a-InGaZnO4 obtained at a quenching rate of 3 K ps⁻¹, O atom (bonded to 1 Ga and 3 Zn; 3.21 Å from the defect) at an O vacancy holding two H (charge 0; as two H on metals; the missing O was bonded to 3 In and 1 Zn; nearest metals Zn at 1.9 Å, In at 2.2 Å, In at 2.2 Å, In at 2.3 Å and Ga at 3.1 Å)
functional: HSE06 on r2SCAN geometries
remark: such values missed their lab check; a learned potential made the glass; the sign means little, as η is near 1
¹⁷O NMR quadrupolar coupling parameter C_Q: -2.11 MHz